Calculated properties

Crystal & Space group & System & Functional & Remark & Result \\
\hline
filled skutterudite Fe$_{4}$LaP$_{12}$ & - & neutral vacant Fe site, 34-atom host supercell, chemical potentials taken from the elemental phases & revTPSS & doubtful: it includes the strain energy of another functional's geometry & formation energy 3.80 eV \\
monoclinic InSbTe$_{3}$(010) slab & #9 & 8.2 Å slab & DFT-PBE & - & ionization potential 5.30 eV \\